With PBEsol, we obtain for AlGaTa₄C₂ (space group P6̄m2, no. 187) (remark: without LO-TO splitting) a highest zone-center phonon frequency of 684 cm-1. With MACE-MPA-0 (machine-learned potential), we obtain for InAlSe2 (space group C2/c) a volume of 28 Å³/atom. With PBEsol, we obtain for a neutral Hf vacancy in Hf2Zr5C7 (space group R-3m) (42-atom cell, from the pure elements) a formation energy of 9.8 eV. Calculations on a neutral niobium-on-manganese antisite (next to 3 Co, 3 Mn and 6 Nb) in AlCo₃Mn₅Nb₃ (space group P3m1, no. 156) (36-atom cell) with PBEsol yield a density of states within about 0.4 eV of the Fermi level of 1.171 states/eV per atom, a spin polarisation near the Fermi level of -1.60 % and a largest spin moment on one atom of 0.494 μB. With r2SCAN, we obtain for Ga₄Rh₂IrSr (space group R3̄m, no. 166) a lattice constant a of 4.208 Å, a lattice constant c of 27.95 Å, a density of 8.885 g/cm³, a mean distance to the nearest neighbour of 2.642 Å and a shortest distance between two atoms of 2.558 Å. With HSE06, we obtain for BaNi2Si (space group P63/mmc) (remark: doubtful: it includes the strain energy of another functional's geometry) a formation energy of -0.4 eV/atom. Calculations on PtCo₂Fe₃ (space group P3̄m1, no. 164) with r2SCAN yield a bulk modulus of 197 GPa. With HSE12+SOC, we obtain for a (110)-oriented surface of AlRbS₂ (space group Ama2, no. 40) (13.1 Å film) an electron affinity of 2.2 eV.